hexagonal CsSc₁₂Se₁₅ in P-62m, #189 | r²SCAN | volumetric mass density 4.32 g cm⁻³ | energy above the convex hull of competing phases 41 meV/atom | atomisation energy per atom 4.98 eV atom⁻¹ | DOS(EF) 0.32 per eV per atom
monoclinic K₂ZrO₂(O₂) in C2/c, #15 | r²SCAN | volumetric mass density 3.32 g cm⁻³ | energy above the convex hull of competing phases 41 meV/atom | atomisation energy per atom 4.99 eV atom⁻¹
orthorhombic Mg₄InAsTe₄ in Cmc2₁, #36 | a search for surface states (r2SCAN) (remark: may differ on a face or cut of like energy) | computed intrusion of empty surface bands into the bulk gap 0.00 eV | computed intrusion of filled surface bands into the bulk gap 0.00 eV | computed energy range of the band gap covered by surface states 0.00 eV
CO2 in Pa-3 | DD-RSH-CAM | computed bandgap energy 12.5 eV
trigonal ordered Sr₀.₈Ca₀.₂O in P3m1, #156 | r²SCAN | E_f -2.9 eV atom⁻¹
monoclinic GaCrO₃(100) in C2/m, #12, slab: large | the study of adsorption in HSE06 (starting from r2SCAN's structures) | adsorption energy E_ads of OH calculated with the HSE06 hybrid functional 1.25 eV
tetragonal In₄Ga₅P₉ in I-4m2, #119 | r²SCAN | V/N 23 Å³ per atom
tetragonal Nb₅Tl₂Te₂ in I4/mmm, #139 | r2SCAN+rVV10 | net spin moment 0.0 Bohr magnetons per atom
Li2WO4 in R-3, (21-31) surface | r²SCAN | surface formation energy 0.4 J/m²
LaO(NO3) in R32, (10-14) surface | HSE06, with the vacuum from r2SCAN | ionization energy of the lowest-energy surface (HSE06) 6.58 eV
orthorhombic Ge₂SiO₆(011) in Ibam, #72 | r2SCAN+rVV10 | CBM depth below vacuum (semi-local functional) 3.60 eV | E_vac − E_VBM (semilocal DFT) 8.23 eV
trigonal ZnAlIO₆ in P-31c, #163 | r²SCAN | shear modulus μ 69 GPa | Young's modulus 178 GPa
monoclinic AgBiNiTeO₆ in Pc, #7 | r2SCANh | net spin moment 0.0 Bohr magnetons per atom
TaSi38BC40 in Pmm2 | r2SCAN+rVV10 | V/N 10 Å³ per atom
rhombohedral Ga₂GeAs₂ in R3m, #160 | r²SCAN | net spin moment 0.0 Bohr magnetons per atom
tetragonal Sc₄SiTe₄ in I4/m, #87 | r²SCAN | E_f -1.0 eV atom⁻¹
cubic Sr₂HfGeO₆ in Fm-3m, #225 | r²SCAN | computed smallest direct band-gap energy Eg,dir 5.38 eV
hexagonal La₃ScSb₅ in P6₃/mcm, #193 | r2SCAN+rVV10 | E_f -1.3 eV atom⁻¹
monoclinic Ti₅N₂(21-1) in C2/c, #15 | r²SCAN | work function 3.2 eV
trigonal CoNi₂ in P-3m1, #164, double counting: fixed, kelvin: 600 | r2SCAN+DMFT at 600 K with a fixed double counting | proportion of states on the magnetic ions at the poorer edge of the DMFT band gap, defined as 0 if the gap is absent or set by a broad band 0.00 %
Zr9N11 in P2/m | r²SCAN | volumetric mass density 5.75 g cm⁻³ | energy above the convex hull of competing phases 96 meV/atom | atomisation energy per atom 6.95 eV atom⁻¹ | DOS(EF) 0.24 per eV per atom
cubic Pt₃InN in Pm-3m, #221 | r²SCAN | V/N 15 Å³ per atom
orthorhombic ordered Cd₀.₄Zn₀.₆O(150) in Pna2₁, #33 | r²SCAN | surface formation energy 1.0 J/m²
monoclinic Nb₃VO₁₀ in C2/m, #12 | r²SCAN | net spin moment 0.0 Bohr magnetons per atom